Crystal, Space group, System, Method, Result
rhombohedral Bi7Sb, R3m, -, MACE-MPA-0 (machine-learned potential), volume 36.5 Å³ per atom
TiGeSi, C2/c, +1% uniaxial strain along [001], PBE, longest distance from Ti to its first shell of neighbours 2.865 Å; mean transverse strain -0.211 %